Computed values

Calculations on the reaction RuCp2 → C10H9Ru* + H* (by C-H scission, on the surface's metal atoms; RuCp2 = bis(cyclopentadienyl)ruthenium) at a full inhibitor layer of 3-hexyne (bound by hexyne → C6H9* + ½ H2; 2.8 per nm²), less one molecule per cell, on TiN (100), bare (1.78 nm² supercell) with r2SCAN+rVV10 yield a Bader charge of the reacting Ti atom at the transition state of 1.84 e, a Bader charge of the reacting C atom at the transition state of -0.33 e and a Bader charge of the reacting H atom at the transition state of -0.21 e.
With r2SCAN+rVV10, we obtain for the ligand transfer F* + SiCl4 → Cl* + SiFCl3, which hands Cl to a top Ti atom (originally bonded to 4 O and 2 F) on fluorinated anatase TiO<sub>2</sub>(101) at 10.3 F/nm² (1.16 nm² surface cell) a Bader charge of the reacting Ti atom at the transition state of 2.37 e, a Bader charge of the reacting F atom at the transition state of -0.83 e, a Bader charge of the reacting Si atom at the transition state of 3.05 e and a Bader charge of the reacting Cl atom at the transition state of -0.60 e.
Calculations on the reaction HfCpCl3 → HfCl3* + C5H5* (HfCpCl3 = trichloro(cyclopentadienyl)hafnium) on bare C54-TiSi2(001) (1.57 nm² cell) with r2SCAN+rVV10 (remark: other bonds change too; the slab has a lower form) yield a Bader charge of the reacting Ti atom at the transition state of 1.36 e and a Bader charge of the reacting Hf atom at the transition state of 1.76 e.